PET-MAD-S 1.6 (machine-learned potential) predicts that cubic CaWF6 (Fm-3m, #225) has a lowest zone-center optical phonon frequency (negative if imaginary) of 83.73 1/cm.
vdW-DF2 predicts that rhombohedral Ge3S5Se (R3, #146) has a directionally averaged hole effective mass (harmonic mean) of 1.355 m0.
AM05 predicts that BeAu2 (I4/mmm) has a basal-plane ρλ of 8.535 10⁻¹⁶ Ω m² and a ρ0 × λ (∥ c) of 8.276 10⁻¹⁶ Ω m².
PBEsol predicts that rhombohedral NaFePb2O6 (R3, #146) has a net magnetization of 0.15 μB per atom.